Q: What does rev-vdW-DF2 give for atomic Cl adsorbed on Al/Cu-terminated θ-CuAl2(101)?
A: The ΔZPE_ads is 0.03 eV, the Bader charge on the adsorbate (net) is -0.77 e, the ΔΦ upon adsorption (1 adsorbate per 1.41 nm²) is 0.11 eV and the highest harmonic vibrational frequency of the adsorbate is 269 1/cm.